First-principles data

1. gas-phase reaction [BaI2]2 → 2 BaI2: ωB97M(2)//PBE0-D3(BJ) (remark: not checked against measurements) Δ_dissH(298 K) 221.8 kJ mol⁻¹
2. gas-phase reaction [TaMe5]2 → 2 TaMe5: CCSD(T)//PBE0-D3(BJ) (remark: not checked against measurements; the dimer is a loose pair) Δ_dissH(298 K) 14.2 kJ mol⁻¹
3. gas-phase reaction [AlCl2(SH)]2 → 2 AlCl2(SH): r2SCAN-D4//PBE0-D3(BJ) (remark: not checked against measurements) Δ_dissH(298 K) 170.9 kJ mol⁻¹
4. gas-phase reaction [B(NEtMe)3]2 → 2 B(NEtMe)3: ωB97M-V//PBE0-D3(BJ) (remark: not checked against measurements; a species has a lower, rearranged form; the dimer is a loose pair) Δ_dissH(298 K) 31.1 kJ mol⁻¹, free energy change ΔG for the reaction at 298 K, 1 bar -21 kJ mol⁻¹, free energy change ΔG for the reaction at 500 K, 1 bar -61 kJ mol⁻¹, free energy change ΔG for the reaction at 700 K, 1 bar -101 kJ mol⁻¹
5. the gas-phase reaction [ZnPh2]2 → 2 ZnPh2: PBE0-D3(BJ) (remark: not checked against measurements; the dimer is a loose pair) Δ_dissH(298 K) 54.9 kJ mol⁻¹, ΔS(298 K, 1 bar) for the reaction 183 J/(mol K)
6. gas-phase reaction [B(OSiMe3)3]2 → 2 B(OSiMe3)3: ωB97M-V//PBE0-D3(BJ) (remark: not checked against measurements; the dimer is a loose pair) Δ_dissH(298 K) 36.1 kJ mol⁻¹, free energy change ΔG for the reaction at 298 K, 1 bar -27 kJ mol⁻¹, free energy change ΔG for the reaction at 500 K, 1 bar -72 kJ mol⁻¹, free energy change ΔG for the reaction at 700 K, 1 bar -118 kJ mol⁻¹
7. gas-phase reaction [BMe2(OAc)]2 → 2 BMe2(OAc): PBE0-D3(BJ) (remark: not checked against measurements) Δ_dissH(298 K) 58.1 kJ mol⁻¹, ΔS(298 K, 1 bar) for the reaction 201 J/(mol K)
8. gas-phase reaction [Lu(OMe)3]2 → 2 Lu(OMe)3: ωB97M-V//PBE0-D3(BJ) (remark: not checked against measurements) Δ_dissH(298 K) 280.5 kJ mol⁻¹, free energy change ΔG for the reaction at 298 K, 1 bar 212 kJ mol⁻¹, free energy change ΔG for the reaction at 500 K, 1 bar 162 kJ mol⁻¹, free energy change ΔG for the reaction at 700 K, 1 bar 113 kJ mol⁻¹
9. gas-phase reaction [B(nPr)3]2 → 2 B(nPr)3: PBE0-D3(BJ) (remark: not checked against measurements; the dimer is a loose pair) Δ_dissH(298 K) 36.2 kJ mol⁻¹, ΔS(298 K, 1 bar) for the reaction 185 J/(mol K)
10. gas-phase reaction [Y(SH)3]2 → 2 Y(SH)3: r2SCAN-D4//PBE0-D3(BJ) (remark: not checked against measurements) Δ_dissH(298 K) 260.3 kJ mol⁻¹
11. gas-phase reaction [ScBr3]2 → 2 ScBr3: PBE0-D3(BJ) (remark: not checked against measurements) Δ_dissH(298 K) 191.2 kJ mol⁻¹, ΔS(298 K, 1 bar) for the reaction 179 J/(mol K)
12. gas-phase reaction [ScF3]2 → 2 ScF3: ωB97M-V//PBE0-D3(BJ) (remark: not checked against measurements) Δ_dissH(298 K) 238.4 kJ mol⁻¹, free energy change ΔG for the reaction at 298 K, 1 bar 188 kJ mol⁻¹, free energy change ΔG for the reaction at 500 K, 1 bar 152 kJ mol⁻¹, free energy change ΔG for the reaction at 700 K, 1 bar 118 kJ mol⁻¹